At the r2SCAN level, Si-site Mg at a perfect (undissociated) screw dislocation in carborundum (SiC) (F-43m) (Burgers vector 1/2⟨110⟩, line along ⟨110⟩, core structure: glide set, reconstructed with a double period, one defect per 12.3 Å of line) (remark: this method missed its lab check in Si) shows a binding energy to the dislocation (positive if they attract, Fermi level 0.28 eV above the valence band) of 2.22 eV and a binding energy to the dislocation (positive if they attract, Fermi level 1.72 eV above the valence band) of 1.27 eV.

At the r²SCAN on PBEsol geometries level, S solute substituting for Nb at the screw dislocation with Burgers vector 1/2⟨111⟩ in niobium metal (Nb) (Im-3m) (b = 1/2⟨111⟩, line direction ⟨111⟩, defect spacing of 8.5 Å along the line) (remark: this method missed its lab check in other metals) shows a binding energy to the dislocation (positive if they attract) of 0.90 eV.

At the r2SCAN level, sulfur on the antimony sublattice at the Ga-core 90° Shockley partial dislocation in gallium(III) antimonide (GaSb) (F-43m) (Burgers vector 1/6⟨112⟩, line along ⟨110⟩, glide plane (111), core structure: glide set, with the double-period reconstruction, one defect per 17.3 Å of line) (remark: this method missed its lab check in Si; includes the potential of a charged line, which depends on the cell) shows a binding energy to the dislocation (positive if they attract, Fermi level 0.07 eV above the valence band) of 0.66 eV and a binding energy to the dislocation (positive if they attract, Fermi level 0.37 eV above the valence band) of 0.66 eV.

At the r2SCAN level, Al-site Ge in the core of the 30° Al-core Shockley partial in aluminium antimonide (AlSb) (F-43m) (Burgers vector 1/6⟨112⟩, line along ⟨110⟩, glide plane (111), core structure: glide set, with its core atoms paired along the line, one defect per 17.5 Å of line) (remark: this method missed its lab check in Si; includes the potential of a charged line, which depends on the cell) shows a binding energy to the dislocation (positive if they attract, Fermi level 0.14 eV above the valence band) of 0.92 eV and a binding energy to the dislocation (positive if they attract, Fermi level 1 eV above the valence band) of 0.87 eV.

At the r2SCAN level, substitutional Ge on the C site at the interstitial-type Frank partial dislocation in carbon (C) (Fd-3m) (Burgers vector 1/3⟨111⟩, line along ⟨110⟩, fault plane (111), core structure: 5/7 ring, with every atom fourfold, one defect per 10.1 Å of line) (remark: this method missed its lab check in Si) shows a binding energy to the dislocation (positive if they attract, charge 0) of 3.98 eV.

According to HSE06 on r²SCAN geometries, Si-site Cr at a perfect (undissociated) screw dislocation in elemental silicon (Si) (Fd-3m) (Burgers vector 1/2⟨110⟩, line along ⟨110⟩, core structure: glide set, reconstructed with a double period, one defect per 15.4 Å of line) (remark: the same calculation in r2SCAN missed its lab check) has a binding energy to the dislocation (positive if they attract, Fermi level at mid-gap, charge -1 at the core and 0 in the bulk) of 1.20 eV, a binding energy to the dislocation (positive if they attract, charge 0) of 0.95 eV and a binding energy to the dislocation (positive if they attract, charge -1) of 1.50 eV.

According to r2SCAN, bismuth on the arsenic sublattice at the Ga-core 30° Shockley partial dislocation in gallium(III) arsenide (GaAs) (F-43m) (Burgers vector 1/6⟨112⟩, line along ⟨110⟩, glide plane (111), core structure: glide set, with its core atoms paired along the line, one defect per 16.0 Å of line) (remark: this method missed its lab check in Si) has a binding energy to the dislocation (positive if they attract, charge 0) of 0.36 eV.

At the PBEsol level, S on Au's site at the 1/2⟨110⟩ 60° dislocation in Au (Fm-3m) (Burgers vector 1/2⟨110⟩, line along ⟨110⟩, glide plane (111), one defect per 8.7 Å of line) (remark: the same calculation in r2SCAN missed its lab check in other metals) shows a binding energy to the dislocation (positive if they attract) of 0.27 eV.

According to r2SCAN, H_N at an a-type edge threading dislocation in aluminium nitride (AlN) (P6_3mc) (Burgers vector 1/3⟨11-20⟩, line along [0001], glide plane (1-100), core structure: 4 ring, one defect per 10.0 Å of line) (remark: this method missed its lab check in Si; the clean core has a lower form, which was corrected for; the core shifts or is rebuilt, so it depends on the defects' spacing) has a binding energy to the dislocation (positive if they attract, Fermi level at mid-gap, charge 0 at the core and +2 in the bulk) of 3.82 eV, a binding energy to the dislocation (positive if they attract, charge +2) of 3.39 eV, a binding energy to the dislocation (positive if they attract, charge +1) of 3.83 eV, a binding energy to the dislocation (positive if they attract, charge 0) of 4.10 eV, a binding energy to the dislocation (positive if they attract, charge -1) of 5.80 eV and a binding energy to the dislocation (positive if they attract, charge -2) of 7.32 eV.

At the r2SCAN level, Al-site Mg in the core of the 30° Al-core Shockley partial in aluminium phosphide (AlP) (F-43m) (Burgers vector 1/6⟨112⟩, line along ⟨110⟩, glide plane (111), core structure: glide set, with its core atoms paired along the line, one defect per 15.5 Å of line) (remark: this method missed its lab check in Si; includes the potential of a charged line, which depends on the cell) shows a binding energy to the dislocation (positive if they attract, Fermi level 1.04 eV above the valence band) of 0.98 eV and a binding energy to the dislocation (positive if they attract, Fermi level 1.85 eV above the valence band) of 0.18 eV.

At the r²SCAN on PBEsol geometries level, P on Ag's site at the 1/2⟨110⟩ edge dislocation in Ag (Fm-3m) (Burgers vector 1/2⟨110⟩, line along ⟨112⟩, glide plane (111), one defect per 9.9 Å of line) (remark: this method missed its lab check) shows a binding energy to the dislocation (positive if they attract) of 0.24 eV.

According to PBEsol, S solute substituting for Pt at the 60° dislocation with Burgers vector 1/2⟨110⟩ in platinum (Pt) (Fm-3m) (Burgers vector b = 1/2⟨110⟩, ξ = ⟨110⟩, glide on (111), linear defect density of 1 per 8.3 Å) (remark: the same calculation in r2SCAN missed its lab check in other metals) has a binding energy to the dislocation (positive if they attract) of 1.12 eV.